First-principles data

Within hybrid DFT (HSE06), V_O near the SiO₂/Si(110) interface (0.7 Å into the amorphous SiO2 from interface 1, total charge 0, reaction: Si-Si + H2 → Si-H + H-Si) (remark: one path at one site in one model; may include a change elsewhere in the stack; not checked against measurements) is found to have an activation energy of the forward reaction of 1.50 eV, a barrier height for the reverse reaction of 2.48 eV and an EFS − EIS of -0.97 eV.